Calculated properties

When cubic Rb6TeSF2 (#225) is calculated with r²SCAN, the Debye temperature from elastic constants is 196.6 K.
We ran GGA-PBEsol on orthorhombic K2PdF3Br (#38) and found that its Debye temperature from elastic constants is 199.8 K.
We ran PET-MAD-S 1.6 (machine-learned potential) on trigonal Pb4Hg4Se7S (#156) and found that its Debye temperature from elastic constants is 135.2 K.
We ran GGA-PBEsol on Cu2AlTeSe2 (Cmc21) and found that its Debye temperature from elastic constants is 228.7 K.
When Mg2SeS (Fmm2) is calculated with HSE, the Debye temperature from elastic constants is 230.9 K.
When BaAl2Ge2 (Fmmm) is calculated with GGA-PBEsol, the Debye temperature from elastic constants is 276.1 K.
When orthorhombic ZrTiVN4 (#36) is calculated with PET-OMat-S (machine-learned potential), the Debye temperature from elastic constants is 750.5 K.
We ran GGA-PBEsol on monoclinic Pd4CuSn (#12) and found that its Debye temperature from elastic constants is 258.4 K.